First-principles data

We ran r²SCAN+rVV10 on amorphous Si58B42 oxynitride with 18% N (remark: a learned potential made the glass) and found that its electronic dielectric constant is 2.40 and its static dielectric constant is 4.25.

When melt-quenched amorphous In$_{0.75}$Hf$_{0.2}$Ga$_{0.05}$O$_{x}$ is calculated with r²SCAN+rVV10 (remark: a learned potential made the glass), the electronic dielectric constant is 4.37 and the static dielectric constant is 17.5.

When amorphous Ti54Bi46 oxide is calculated with r²SCAN+rVV10 (remark: a learned potential made the glass), the electronic dielectric constant is 5.50 and the static dielectric constant is 32.3.

When melt-quenched amorphous Zr$_{0.47}$La$_{0.28}$Y$_{0.25}$O$_{x}$ is calculated with r²SCAN+rVV10 (remark: a learned potential made the glass), the electronic dielectric constant is 4.38 and the static dielectric constant is 24.4.

When amorphous Si39Ca37B24 oxide is calculated with r²SCAN+rVV10 (remark: a learned potential made the glass), the electronic dielectric constant is 2.60 and the static dielectric constant is 7.96.

We ran r²SCAN+rVV10 on melt-quenched amorphous Al$_{0.58}$Sc$_{0.22}$Si$_{0.2}$O$_{x}$ (remark: a learned potential made the glass) and found that its electronic dielectric constant is 2.98 and its static dielectric constant is 8.71.

We ran r²SCAN+rVV10 on amorphous Zn34In30Zr25Ga11 oxide (remark: a learned potential made the glass) and found that its electronic dielectric constant is 4.29 and its static dielectric constant is 18.0.

When melt-quenched amorphous Ti$_{0.83}$Ta$_{0.17}$O$_{x}$ is calculated with r²SCAN+rVV10 (remark: a learned potential made the glass), the electronic dielectric constant is 5.49 and the static dielectric constant is 30.2.

We ran r²SCAN+rVV10 on melt-quenched amorphous Bi$_{0.34}$Ti$_{0.07}$Te$_{0.59}$O$_{x}$ (remark: a learned potential made the glass) and found that its electronic dielectric constant is 4.79 and its static dielectric constant is 26.5.

When amorphous Si93Sr7 oxynitride with 67% N is calculated with r²SCAN+rVV10 (remark: a learned potential made the glass), the electronic dielectric constant is 3.52 and the static dielectric constant is 7.81.

We ran r²SCAN+rVV10 on amorphous Si10Te90 oxide (remark: a learned potential made the glass) and found that its electronic dielectric constant is 4.48 and its static dielectric constant is 25.6.

We ran r²SCAN+rVV10 on melt-quenched amorphous Si$_{0.5}$Al$_{0.4}$Ti$_{0.1}$O$_{x}$ (remark: a learned potential made the glass) and found that its electronic dielectric constant is 2.65 and its static dielectric constant is 6.41.